Computed values

AgAuIn₄ (P3̄m1), 2/2 SL by PET-OMAD-S (machine-learned potential) -> formation energy per atom -0.03 eV atom⁻¹